Pb2GaIn9 (space group P4/mmm, no. 123), ε_biax = +1.5% in the (010) plane, all other strains zero
functional: DFT (r2SCAN)
mean nearest-neighbour distance: 3.272 Å
d_min(Ga–first shell): 3.188 Å
longest Ga–neighbour distance in the first coordination sphere: 3.620 Å